Simulation summary

formula	symmetry	system	method	remark	result	expt.
Cs<sub>7</sub>AsTe<sub>2</sub>	No. 11	start: r²SCAN	G0W0@r²SCAN	-	least direct gap by G0W0 from r2SCAN 1.44 eV; excess of the least direct gap over the band gap by G0W0 from r2SCAN 0.11 eV	-
SrThB<sub>4</sub>C<sub>2</sub>	No. 166	-	DFT-r2SCAN	-	bulk modulus 132 GPa	-
Ta<sub>2</sub>WS<sub>6</sub>(0001) surface	No. 193	-	DFT-PBEsol	-	work function 5.96 eV	-
GdPaO<sub>4</sub>	No. 123	-	DFT-r2SCAN	-	volume 13.1 Å³/atom	-
Ti<sub>3</sub>Ta<sub>18</sub>Nb<sub>3</sub>Hg<sub>5</sub>Cd(001) surface	No. 8	-	learned potential, on a structure that it relaxed and DFT didn't	-	adsorption energy of OH by a learned potential, on a structure that it relaxed and DFT didn't 0.51 eV	-
Ba4Mn4MoO3(PO4)(P2O7)3	P1	-	r²SCAN+U	-	bulk modulus 53 GPa	-
KTi2As2O	I4/mcm	(001) surface, slab: large	RPBE	-	adsorption energy of CO by RPBE -0.15 eV	-
Li<sub>8</sub>MgAl<sub>10</sub>O<sub>20</sub>	No. 2	-	DFT-r2SCAN	-	formation energy -3.00 eV/atom	-
Sm<sub>2</sub>Ru<sub>2</sub>Sn	No. 15	-	DFT-r2SCAN	-	formation energy -0.51 eV/atom	-
Ni5Ta3O12	R-3	-	DFT-r2SCAN	-	density 8.00 g/cm³; energy above competing phases 100 meV/atom; cohesive energy 6.13 eV/atom; states at Fermi level 0.31 per eV per atom	-
ZrPt<sub>5</sub>Si(113) surface	No. 123	-	DFT-r2SCAN	-	work function 5.06 eV	-
BaCd<sub>18</sub>Zn<sub>17</sub>Se<sub>36</sub>	No. 121	-	HSEsol	-	magnetic moment 0.00 μB/atom	-
Rb<sub>3</sub>LaIrO<sub>6</sub>	No. 194	-	DFT-r2SCAN	-	volume 19.7 Å³/atom	-
C15 HfW<sub>2</sub>(111) surface	-	-	DFT-PBEsol	-	work function 3.25 eV	-
Cu<sub>11</sub>S<sub>9</sub>(0001) surface	No. 160	-	the study of adsorption in HSE06 (starting from r²SCAN's structures)	-	adsorption energy of H by HSE06 0.16 eV	-
La<sub>4</sub>Ga<sub>4</sub>H	No. 8	-	DFT-r2SCAN	-	density 6.15 g/cm³; cohesive energy 3.98 eV/atom; states at Fermi level 0.563 per eV per atom	-
CuMnSe2	R3m	-	DFT-r2SCAN	-	formation energy -0.56 eV/atom	-
Ba<sub>3</sub>SnO(10-11) surface	No. 194	-	r²SCAN+rVV10	may be polar	surface energy 0.65 J/m2	-
In<sub>5</sub>SnSb<sub>3</sub>Te	No. 1	-	HSE06+D3	-	theoretical least direct gap 0.53 eV; density 5.81 g/cm³; energy above competing phases 29 meV/atom	-
Ca<sub>48</sub>HfAl<sub>17</sub>(10-3) surface	No. 2	-	DFT-r2SCAN	-	surface energy 0.69 J/m2	-
Ni<sub>16</sub>Ge<sub>15</sub>Te	No. 38	-	DFT-r2SCAN	-	formation energy -0.23 eV/atom	-
AgScV2O7	P21/c	-	DFT-HSE06	-	magnetic moment 0.00 μB/atom	-
Y<sub>3</sub>CoSi<sub>4</sub>	No. 190	-	DFT-r2SCAN	-	shear modulus 45 GPa; Young's modulus 115 GPa	-
chalcopyrite-type CuPN<sub>2</sub>	-	-	DFT-r2SCAN	-	density 5.32 g/cm³; energy above competing phases 16 meV/atom; cohesive energy 4.48 eV/atom	-
V<sub>3</sub>Cu<sub>4</sub>	No. 67	-	DFT-PBEsol	-	bulk modulus 178 GPa	-
Lu<sub>2</sub>NiGe<sub>6</sub>(001) surface	No. 12	spin polarisation off	r²SCAN+rVV10	-	work function 5.04 eV	-
SrPdS<sub>2</sub>	No. 141	-	DFT-r2SCAN	-	density 5.04 g/cm³; energy above competing phases 99 meV/atom; cohesive energy 4.31 eV/atom	-
CsNa<sub>2</sub>As(101) surface	No. 59	-	r²SCAN+rVV10	-	surface energy 0.33 J/m2	-
YNi<sub>3</sub>	No. 156	-	DFT-r2SCAN	the magnetic order is undecided	magnetic moment 0.15 μB/atom	YNi3 (R-3m): saturation moment per atom = 0.04 μB
Mg6Cd6Sn12BiP23	P1	-	DD-r²SCANH with spin-orbit coupling	-	theoretical band gap 1.61 eV	-
SrCaO<sub>2</sub>	No. 123	-	r²SCAN0	-	magnetic moment 0.00 μB/atom	-
Ca2HfO4	Pbca	-	DFT-HSE06	-	theoretical band gap 6.07 eV	-